First-principles data

Q: What does PBEsol give for Co5 Fe3 Pt2 in P4/mmm, tetragonal?
A: The magnetic moment per atom is 1.75 μB per atom.

Task: estimate the PBEsol+SOC result for Ge1 Ni1 Pr1 Rh1 Sb1 in P4/nmm, tetragonal (fixed PrRhNiSnSb cell).
Answer: calculated VBM–CBM gap 0.00 eV